Task: estimate the HSE06+D3 result for monoclinic SnMgO3 (P21/m).
Answer: lowest zone-center optical phonon frequency (negative if imaginary) 89.50 cm-1

Q: What does PET-OMat-S (machine-learned potential) give for B2 VFe ((001)-plane biaxial strain: -3%)?
A: The strain energy per atom is 10.35 meV per atom and the average of the two in-plane principal stresses (tension taken as positive) is -4.724 GPa.

Q: What does PBEsol+D3(BJ) give for orthorhombic TeSe3O8 (Ama2) (remark: doubtful: it includes the strain energy of another functional's geometry)?
A: The formation energy referenced to the P42/mbc phases of SeO2 and TeO2 is 2.224 meV per atom.

Task: estimate the PBEsol result for tetragonal Sr2SeS (P4/mmm).
Answer: ω_max(Γ) of the simulation cell 184.3 cm-1 and formation energy referenced to the Fm-3m phases of SrS and SrSe 14.23 meV per atom

Q: What does HSE06 give for monoclinic Mg2CsCl5 (C2)?
A: The Debye temperature from elastic wave velocities is 115.4 K.

Q: What does HSE06 give for rhombohedral Sc2GeTe (R3m)?
A: The lowest zone-center optical phonon frequency (negative if imaginary) is 110.4 cm-1.

Task: estimate the PBEsol result for orthorhombic NbHfCo4Si4 (Cmmm).
Answer: average DOS within approximately ±0.2 eV of the Fermi level 0.472 states/eV per atom

Q: What does PET-OMat-S (machine-learned potential) give for orthorhombic TiGeO4 (Cmmm) (under an applied pressure of 15 GPa)?
A: The volume per atom is 9.6 Å³/atom.

Q: What does MS0 give for TiIr2Ga (I4/mmm)?
A: The average DOS within approximately ±0.2 eV of the Fermi level is 0.236 states/eV per atom and the average vF is 7.711 10⁵ m/s.

Q: What does PBEsol give for monoclinic VTaMo2C2 (Cm) (at the lattice parameters of Ti2TaVC2)?
A: The average DOS within approximately ±0.2 eV of the Fermi level is 0.647 states/eV per atom, the isotropically averaged Drude plasma energy is 4.295 eV and the mean ρ0 × λ over crystal directions is 11.12 10⁻¹⁶ Ω m².

Q: What does r2SCAN give for tetragonal PbSrS2 (P4/mmm)?
A: The electron effective mass m* is 0.18 m₀.

Task: estimate the HSE03 result for PdNiAuIn (Pmmm) (-3% biaxial strain in the (001) plane).
Answer: volume per atom 15.2 Å³/atom